Computed values

Pb4Se3S (Pm-3m) was studied in MACE-MPA-0 (machine-learned potential), where its shear modulus (Hill average) equals 22.32 GPa, its Young's modulus (Hill average) equals 57.49 GPa, its elastic constant C11 equals 100.3 GPa, its elastic constant C12 equals 17.70 GPa, its elastic constant C44 equals 14.40 GPa and its Poisson's ratio (Hill average) equals 0.288.